Calculated properties

Q: What does r2SCAN+rVV10 give for a neutral vacant Ge site (VGe) (site 4 of 4) in Ge4Sn (C2/m, #12) (30-atom cell)?
A: The electronic density of states near the Fermi level (within about 0.4 eV) is 0.216 states/eV per atom.

Task: estimate the MS-B86bl result for neutral interstitial H (H_{i}) in Ni8Si (I4/mmm, #139) (27-atom cell).
Answer: electronic density of states near the Fermi level (within about 0.4 eV) 0.902 states/eV per atom, spin polarization ratio near the Fermi energy -48.26 %, total magnetization of the cell 10.49 Bohr magnetons and largest local magnetic moment (spin contribution) 0.511 Bohr magnetons

Task: estimate the r2SCAN+D3(BJ) result for a freestanding sheet of HfPt3Se8 (C2/m, #12) (1 layer).
Answer: CBM depth below vacuum 4.66 eV

Task: estimate the r2SCAN result for the (100) surface of Fe3NiPt2 (C2/m, #12) (19.2 Å film).
Answer: total magnetic moment per atom 1.77 μB/atom

Task: estimate the WC result for the (001) surface of NiRh4 (Immm, #71) (13.2 Å film).
Answer: electronic density of states near the Fermi level (within about 0.2 eV) 1.741 states/eV per atom

Task: estimate the LDA result for Sr2PbSnO (P4/mmm) (remark: doubtful: it includes the strain energy of another functional's geometry).
Answer: formation energy per atom -1.34 eV/atom

Q: What does r2SCAN give for Sr2Sb2O7 (strontium pyroantimonate) (Cmc21, #36)?
A: The ρ is 5.721 g cm⁻³, the average nearest-neighbour interatomic distance is 2.046 Å, the cell parameter a is 3.964 Å, the b lattice parameter is 27.35 Å, the c-axis length is 5.684 Å and the avg. distance from Sb to its 6 NNs is 1.999 Å.

Task: estimate the r2SCAN result for FrLiO4W (I-4, #82).
Answer: cell parameter a 5.981 Å and c-axis length 8.365 Å

Task: estimate the PBEsol result for Ca4Bi2AsPO12 (Cm).
Answer: G_Hill 31.73 GPa, Young's modulus (Voigt–Reuss–Hill average) 82.76 GPa, largest normal-mode wavenumber at the simulation cell's Brillouin-zone center 996.5 cm-1, excess enthalpy over a mechanical mixture of Cmc21 Ca2BiAsO6 and Cmc21 Ca2BiPO6 1.073 meV per atom, Poisson's ratio from the Hill-averaged bulk and shear moduli 0.304 and polycrystalline longitudinal sound velocity 4.702 km/s

Q: What does r2SCAN give for a neutral vacant Zr site (VZr) in Ag2InZr (Fm-3m, #225) (32-atom cell)?
A: The mean outward NN displacement Δr around the defect is -0.211 Å and the maximum host-atom displacement is 0.211 Å.

Q: What does SG4 give for AlPd11Sn4 (Amm2) (close pair) (remark: doubtful: it includes the strain energy of another functional's geometry)?
A: The E(pair) − E(isolated defects) is 0.766 eV.

Q: What does WC give for the (100) surface of CoGa2 (I4/mmm, #139) (5.9 Å film) (remark: doubtful: it includes the strain energy of another functional's geometry)?
A: The γ_surf is 1.51 J m⁻².